DFT-PBE predicts that MoAl2 intermetallic (I4_1/amd, tetragonal) (+2% biaxial strain in the (001) plane, other dimensions held) has an electronic DOS in a window of about ±0.4 eV centered on the Fermi energy of 0.820 states/eV per atom, an energy difference ΔE with respect to the unstrained lattice of 11.18 meV per atom and a ⟨σ_∥⟩ (tension positive) of 5.673 GPa. DFT-PBEsol predicts that Mn2CoNi intermetallic (Pmmm, orthorhombic) (-0.5% biaxial strain in the (001) plane) has an electronic DOS in a window of about ±0.4 eV centered on the Fermi energy of 1.264 states/eV per atom, a largest on-site spin moment of 2.109 μB, an energy difference ΔE with respect to the unstrained lattice of 0.747 meV per atom and a ⟨σ_∥⟩ (tension positive) of -2.378 GPa. DFT (r2SCAN) predicts that V3S4 (vanadium sulfide) (P6_3/m, hexagonal) (+1.6% uniaxial strain along [11-20]) has an electronic DOS in a window of about ±0.4 eV centered on the Fermi energy of 0.507 states/eV per atom, an energy difference ΔE with respect to the unstrained lattice of 1.415 meV per atom and a tension-positive uniaxial stress of 1.697 GPa. DFT-PBEsol predicts that PbSiCSn (Cm, monoclinic) (at 0.5 GPa) has an electronic DOS in a window of about ±0.4 eV centered on the Fermi energy of 0.335 states/eV per atom. DFT-PBEsol predicts that CoAgCu (P3m1) (-4.5% biaxial strain in the (0001) plane) has an electronic DOS in a window of about ±0.4 eV centered on the Fermi energy of 0.767 states/eV per atom, a largest on-site spin moment of 1.705 μB and an energy difference ΔE with respect to the unstrained lattice of 72.08 meV per atom. DFT-PBEsol predicts that Ga3Al3N5P (Cm, monoclinic) (+1.5% biaxial strain in the (001) plane) has an electronic DOS in a window of about ±0.4 eV centered on the Fermi energy of 0.017 states/eV per atom, an energy difference ΔE with respect to the unstrained lattice of 4.707 meV per atom and a ⟨σ_∥⟩ (tension positive) of 4.132 GPa. DFT-PBE predicts that CrN (chromium nitride) (I4/mmm, tetragonal) (+1% biaxial strain in the (001) plane) (remark: doubtful) has an electronic DOS in a window of about ±0.4 eV centered on the Fermi energy of 0.530 states/eV per atom. GFN1-xTB (tight binding) predicts that an ultrathin sheet of NbS2 (niobium sulfide) has an electronic DOS in a window of about ±0.4 eV centered on the Fermi energy of 0.910 states/eV per atom. DFT-PBEsol gives Pt8In2Te (P4/mmm) (-4.5% biaxial strain in the (001) plane) an electronic DOS in a window of about ±0.4 eV centered on the Fermi energy of 0.485 states/eV per atom, an energy difference ΔE with respect to the unstrained lattice of 52.30 meV per atom and a ⟨σ_∥⟩ (tension positive) of -12.24 GPa. revTPSS gives MnFe7B4 (Cmm2) (+2.4% biaxial strain in the (001) plane) an electronic DOS in a window of about ±0.4 eV centered on the Fermi energy of 0.724 states/eV per atom, a spin polarization around the Fermi energy of -13.51 %, a largest on-site spin moment of 2.094 μB, an energy difference ΔE with respect to the unstrained lattice of 15.40 meV per atom and a ⟨σ_∥⟩ (tension positive) of 11.12 GPa. r2SCAN+rVV10 predicts that B4N3Sb (Amm2, orthorhombic) has an electronic DOS in a window of about ±0.4 eV centered on the Fermi energy of 0.104 states/eV per atom. LDA (VWN) predicts that TiPtNi2Si8 (titanium platinum nickel silicide) (Cmmm, orthorhombic) has an electronic DOS in a window of about ±0.4 eV centered on the Fermi energy of 0.419 states/eV per atom. RPBE predicts that AuCuSn2 intermetallic (R3, rhombohedral) (-1% biaxial strain in the (0001) plane) has an electronic DOS in a window of about ±0.4 eV centered on the Fermi energy of 0.377 states/eV per atom, an energy difference ΔE with respect to the unstrained lattice of 1.579 meV per atom and a ⟨σ_∥⟩ (tension positive) of -1.155 GPa. GFN1-xTB (tight binding) gives W2MoReS8 (tungsten molybdenum rhenium sulfide) (P3m1, trigonal) (-2.4% biaxial strain in the (0001) plane) (remark: doubtful: it relaxed to a cell whose proportions differ from the given one's by over 8%) an electronic DOS in a window of about ±0.4 eV centered on the Fermi energy of 0.247 states/eV per atom, an energy difference ΔE with respect to the unstrained lattice of 13.90 meV per atom and a ⟨σ_∥⟩ (tension positive) of -5.314 GPa. DFT-PBEsol gives Hf2Zr3NbN6 (P3m1) (+1.2% shear strain between [1-100] and [0001]) an electronic DOS in a window of about ±0.4 eV centered on the Fermi energy of 0.285 states/eV per atom, an energy difference ΔE with respect to the unstrained lattice of 0.696 meV per atom and a shearing stress (τ) of 1.647 GPa. SCAN predicts that Pd4Au3Ag2In3 intermetallic (P-3m1, trigonal) (at 3 GPa) has an electronic DOS in a window of about ±0.4 eV centered on the Fermi energy of 0.319 states/eV per atom.